Computed values

## Hf<sub>2</sub>ZrNi<sub>2</sub>Pd<sub>2</sub>As<sub>4</sub> (Pm)
DFT-r2SCAN results
principal component of the electric field gradient at the zirconium site: -2.67 ×10²¹ V/m²
Zr quadrupolar asymmetry parameter η<sub>Q</sub>: 0.25
magnitude of the Zr quadrupole coupling constant: 11.4 MHz
highest ν<sub>NQR</sub>(Zr): 3.37 MHz

## CaSiF6·2H2O (P21/c)
DFT-r2SCAN results
conduction-band effective mass: 0.59 m_e

## RbU(BO<sub>3</sub>)<sub>2</sub> (R-3)
r2SCAN+U results
magnitude of the B quadrupole coupling constant: 2.58 MHz
highest ν<sub>NQR</sub>(B): 1.29 MHz
principal component of the electric field gradient at the oxygen site: -5.57 ×10²¹ V/m²
O quadrupolar asymmetry parameter η<sub>Q</sub>: 0.96
magnitude of the O quadrupole coupling constant: 3.45 MHz
highest ν<sub>NQR</sub>(O): 0.918 MHz

## rubidium superoxide (Immm)
DFT-r2SCAN results
principal component of the electric field gradient at the rubidium site: 2.00 ×10²¹ V/m²
Rb quadrupolar asymmetry parameter η<sub>Q</sub>: 0.01
magnitude of the Rb quadrupole coupling constant: 6.46 MHz
highest ν<sub>NQR</sub>(Rb): 3.23 MHz
principal component of the electric field gradient at the oxygen site: -24.2 ×10²¹ V/m²
O quadrupolar asymmetry parameter η<sub>Q</sub>: 0.89

## Sc<sub>2</sub>Zn<sub>17</sub> (R-3m)
DFT-r2SCAN results
density of states at the Fermi energy: 0.23 per eV per atom

## Bi<sub>6</sub>ZnO<sub>8</sub>(SO<sub>4</sub>)<sub>2</sub> (C2)
r2SCAN shifted to the HSE06 gap results
refractive index n (λ → ∞): 2.07
high-frequency dielectric constant: 4.27
RI at 589 nm: 2.12
Δn (long-wavelength limit): 0.105
birefringence at 589 nm: 0.117
V<sub>d</sub>: 29

## Sr<sub>2</sub>CaAl<sub>2</sub>Ge<sub>2</sub> (Immm)
DFT-r2SCAN results
unscreened plasma energy of the conduction electrons: 2.35 eV
lowest of the three principal unscreened plasma energies: 0.77 eV
energy of the lowest plasmon mode: 12.20 eV
interband absorption onset energy: 0.50 eV
solar energy absorption of an opaque layer: 58 %
luminous transmittance of a 10 nm thick film: 26 %

## MnSbO<sub>4</sub> (Pbcn)
r2SCAN+U results
energy above the convex hull: 11 meV per atom
density ρ: 5.98 g/cm3
formation energy per atom including spin-orbit coupling: -1.811 eV atom⁻¹

## trititanium aluminide (Pmmn)
DFT-r2SCAN results
resistivity × MFP, worst axis: 31.8 ×10⁻¹⁶ Ω m²

## CsTlAs (C2/m)
r2SCAN+rVV10 shifted to the HSE06 gap results
refractive index at 3° from [001] at a wavelength of 589 nm: 2.18
refractive index at 589 nm for light polarized along b: 3.04
index of refraction at 589 nm approximately perpendicular to the bc-plane: 3.05

## Mn<sub>2</sub>Au<sub>3</sub> (I4/mmm)
DFT-r2SCAN results
bulk elastic modulus: 127 GPa

## AgZnScF6 (P-31c)
r2SCAN shifted to the HSE06 gap results
photon energy hν at the 1 per micron onset of direct absorption: 5.57 eV
theoretical absorption onset relative to the band gap: 0.82 eV
photon energy hν at the 10 per micron onset of direct absorption: 6.40 eV
direct absorption coefficient at 589 nm: 0.00 per μm
η<sub>max</sub> of an ideal 0.5 μm thick solar cell (direct transitions only): 0.0 %

## C7H8Br3N (P21/c)
r2SCAN+rVV10 results
energy above the convex hull: 160 meV per atom
cohesive energy per atom: 4.43 eV atom⁻¹
density ρ: 2.44 g/cm3

## Tl2Cu2PaS4 (C2/m)
DFT-r2SCAN results
Pa atomic magnetic moment μ(Pa): 0.71 μ_B

## C<sub>4</sub>H<sub>7</sub>N<sub>3</sub>O<sub>5</sub>S (Cc)
r2SCAN+rVV10 results
2p orbital population per N atom (occupied states): 3.9
band center ε_2p − E<sub>VBM</sub> of occupied N states: -5.97 eV
3p orbital population per S atom (occupied states): 1.3
band center ε_3p − E<sub>VBM</sub> of occupied S states: -6.21 eV

## SrRh<sub>3</sub>P<sub>3</sub> (C2/m)
DFT-r2SCAN results
principal component of the electric field gradient at the strontium site: -2.38 ×10²¹ V/m²
Sr quadrupolar asymmetry parameter η<sub>Q</sub>: 0.19
magnitude of the Sr quadrupole coupling constant: 17.5 MHz
highest ν<sub>NQR</sub>(Sr): 2.91 MHz

## CsInNpCl<sub>6</sub> (P312)
r2SCAN+U results
spin splitting between the valence band edges: 0.11 eV
fully spin-polarised energy range at the bottom of the conduction band: 0.68 eV

## K<sub>2</sub>PdC<sub>2</sub> (P-3m1)
DFT-r2SCAN results
heat of formation: -0.06 eV atom⁻¹

## La<sub>2</sub>SiTe (R-3m)
r2SCAN+rVV10 results
λ<sub>dip</sub> (reflectance): 630 nm
reflectance at the dip: 29 %

## RaPb4S5 (Immm)
r2SCAN+rVV10 results
m<sub>e</sub>*[100]: 0.26 m_e
b-axis electron effective mass: 0.39 m_e
m<sub>e</sub>*[001]: 1.3 m_e

## PbSbO<sub>2</sub>At (Cmcm)
r2SCAN shifted to the HSE06 gap results
index of refraction for a-polarized light (589 nm): 2.83
refractive index at 589 nm for light polarized along b: 2.69
RI at 589 nm (along c): 2.91

## SrMgSe<sub>2</sub> (R-3m)
r2SCAN+rVV10 results
conduction-band effective mass: 0.42 m_e

## Sr2CoSbO6 (I4/mmm)
r2SCAN+U shifted to the HSE06 gap results
n<sub>o</sub>(589 nm): 2.10
RI at 589 nm (along c): 2.38

## RuGa<sub>3</sub> (P4<sub>2</sub>/mnm)
DFT-HSE06 results
theoretical minimum direct band gap: 1.23 eV
bandgap calculated with spin–orbit coupling (SOC): 0.80 eV